Computed values

ScZr<sub>2</sub>Al (P4/mmm) was studied in BEEF-vdW, where its formation energy equals -0.20 eV/atom.
Within vdW-DF2, Sr<sub>2</sub>Pd<sub>2</sub>SbAs (C2/m) is found to have a formation energy of -0.94 eV/atom.